Within G0W0 with the Bethe-Salpeter equation (from r2SCAN), monoclinic K2W2O7 (P2_1/c) is found to have a lowest direct exciton energy (G0W0+BSE) of 4.11 eV and a theoretical exciton binding energy included in the optical gap of 1.02 eV.

LiHf3N4 (Pm-3m) was studied in r2SCAN, where its reflectance difference between polarizations at 555 nm equals 0 points.

cubic Mn3Si (Pm-3m) was studied in r2SCAN, where its maximum local magnetic moment equals 3.36 Bohr magnetons, its saturation magnetization equals 0.37 T, its magnitude of the spin polarization at the Fermi level equals 4 % and its energy advantage of parallel spin alignment over the best alternative arrangement equals -119 meV per magnetic atom. When Mn3Si (D0_3, Fm-3m) is measured, the ordered moment is 0.19 μB (for Mn, 4.2 K, B/D sites).

cubic Sn19Ge4 (I-43m) was studied in r2SCAN, where its total magnetic moment per atom equals 0.00 μB/atom.

rhombohedral MgHfH4 (R-3m) was studied in r2SCAN, where its volume equals 8.6 Å³ per atom.

trigonal MgZnO2 (P3m1) was studied in PBEsol, where its shear modulus μ equals 43 GPa and its elastic modulus equals 116 GPa.

rhombohedral AgSb3 (R-3m) was studied in r2SCAN+rVV10, where its theoretical energy gap equals 0.00 eV.

Within the Boltzmann equation for a metal (on r2SCAN's electron-phonon coupling, with PBEsol's spin-orbit correction), rhombohedral Th4C3Sb (R-3m) (spin-orbit: if heavy) is found to have a resistivity due to electron-phonon scattering at room temperature of 51.47 micro-ohm cm, a lowest principal value of ρe-ph at room temperature from r2SCAN with any correction for spin-orbit interaction of 35.11 micro-ohm cm, a resistivity anisotropy ρ_max/ρ_min (r2SCAN, with any spin-orbit correction) of 21.66, an electron mean free path at room temperature of 5.1 nm, a r2SCAN Drude scattering time τ of electrons at room temperature, including any SOC correction of 10.3 fs and a 300 K resistivity of 8-nm-wide square nanowires from r2SCAN, corrected for spin-orbit interaction where applicable of 49.3 micro-ohm cm.

Within r2SCAN+rVV10, rhombohedral Mg2Zr2N3 (R-3m) is found to have a total magnetic moment per atom of 0.00 μB/atom.

Within r2SCAN, from the Fermi surface, hexagonal TaNbN2 (P-6) is found to have an average Drude plasma frequency of 2.98 eV.

cubic NaMg6InO8 (Fm-3m) (carriers: electrons, per-atom: 0.05) was studied in r2SCAN, where its r2SCAN superconducting transition temperature at a doping of 0.05 electrons per atom equals 8.4 K, its r2SCAN-based critical temperature for superconductivity in anisotropic theory under n-type doping of 0.05 electrons per atom equals 8.6 K, its e-ph coupling parameter for 0.05 excess electrons per atom using the r²SCAN functional equals 0.62 and its α²F-weighted log-average phonon energy from r2SCAN with 0.05 excess electrons per atom equals 30.4 meV.

Within the RPA on formation and cohesion (on r2SCAN's orbitals), tetragonal Mg2Ni9Ga8 (I4/m) is found to have a formation energy from exact exchange plus RPA correlation (EXX+RPA) of -0.36 eV atom⁻¹ and a RPA cohesive energy of 3.67 eV atom⁻¹.

A (20-21)-oriented surface of trigonal NiPtPb2 (P-3m1) (non-spin-polarized) was studied in r2SCAN, where its surface energy per unit area equals 0.92 J/m^2.

Within linear response in r2SCAN, cubic Ti3Ge (Pm-3m) is found to have a λ of 0.66.

La2SiO (P4/nmm) was studied in r2SCAN, where its total magnetic moment per atom equals 0.00 μB/atom.

Within HSE06, tetragonal Rb2Cu2TiS4 (P4_2/mcm) is found to have a total magnetic moment per atom of 0.00 μB/atom.